Computed values

Task: estimate the r²SCAN result for the (001) Fe$_2$BaP$_2$ surface (I4/mmm) (top layer a half layer of Ba, then P).
Answer: surface formation energy 0.76 J m⁻²

Task: estimate the r2SCAN with HSE06 band edges result for the point defect Co$_\text{Ti}$ in beta-TiAl$_2$O$_5$ (in the growth that favours it most).
Answer: formation energy (E$_F$ = E$_g$/2) 1.16 eV

Q: What does r²SCAN give for the (10$\bar{1}$0) Hf$_2$N$_2$S surface (P$\bar{3}$m1) (top layer a half layer of S, then HfN)?
A: The surface formation energy is 1.57 J m⁻².

Task: estimate the DD-RSH-CAM result for O vacancy in LaSiBO5 (P31) (site 3a at -0.05 0.95 0.45) (remark: further charges may be stable).
Answer: transition level ε(2+/0) measured from the VBM 5.45 eV and transition level ε(2+/0) measured down from the CBM 3.73 eV